Simulation summary

Compound & Symmetry & Case & Method & Mean outward shift of the defect site's first shell of neighbours [Å] & Largest shift of a host atom [Å] \\
\hline
rhombohedral GaAl$_{6}$P$_{5}$As$_{2}$ & No. 160 & $\mathrm{V_{Al}}^{0}$ (site 3 of 6), 42-atom cell & GGA-PBE & 0.006 & 0.051 \\
InYSc2N4 & Pmm2 & neutral Y vacancy, 32-atom cell & GGA-PBE & 0.128 & 0.234 \\
MgCdS2 & P3m1 & neutral Mg vacancy, 36-atom cell & GGA-PBE & 0.085 & 0.148 \\
orthorhombic GaAlNP & No. 25 & $\mathrm{V_{Ga}}^{0}$, 32-atom cell & GGA-PBEsol & -0.095 & 0.596 \\
monoclinic BiSbSeTe$_{2}$ & No. 8 & $\mathrm{V_{Sb}}^{0}$ (site 1 of 2), 30-atom cell & r2SCAN+D3(BJ) & 0.003 & 0.232 \\
trigonal In$_{3}$P$_{2}$Sb & No. 156 & $\mathrm{Sb_{P}}^{0}$ (site 2 of 2), 24-atom cell & GGA-PBEsol & 0.170 & 0.181 \\
hexagonal Zr$_{4}$GaAlC$_{2}$ & No. 187 & $\mathrm{V_{Ga}}^{0}$, 32-atom cell & GGA-PBE & -0.003 & 0.108 \\
Ti6CN5 & P-1 & neutral Ti vacancy (next to 6 N), 24-atom cell & r²SCAN & 0.083 & 0.089 \\
hollandite-type KIr$_{4}$O$_{8}$ & No. 87 & $\mathrm{V_{Ir}}^{0}$, 26-atom cell & GGA-PBE & 0.178 & 0.662 \\
KFe2As2 & I4/mmm & neutral K vacancy, 25-atom cell & GGA-PBEsol & -0.027 & 0.114 \\
rhombohedral Si$_{4}$Ge$_{3}$Sn & No. 160 & $\mathrm{Si_{Ge}}^{0}$ (site 2 of 3), 32-atom cell & GGA-PBE & -0.036 & 0.046 \\
orthorhombic tridymite (silica) & No. 20 & $\mathrm{V_{Si}}^{0}$, 36-atom cell & GGA-PBEsol & -0.236 & 0.968 \\
tetragonal Ba$_{2}$HfO$_{4}$ & No. 139 & $\mathrm{V_{O}}^{0}$ (next to 2 Hf), 35-atom cell & GGA-PBEsol & -0.004 & 0.041 \\
ScAlN2 & P3m1 & neutral Sc vacancy, 36-atom cell & GGA-PBE & 0.037 & 0.239 \\
trigonal ZrTi$_{5}$N$_{6}$ & No. 164 & $\mathrm{V_{Ti}}^{0}$ (site 1 of 3), 48-atom cell & GGA-PBEsol & 0.077 & 0.088 \\
monoclinic In$_{2}$GaAl$_{3}$N$_{6}$ & No. 8 & $\mathrm{Ga_{Al}}^{0}$ (site 3 of 3), 36-atom cell & GGA-PBE & 0.056 & 0.067 \\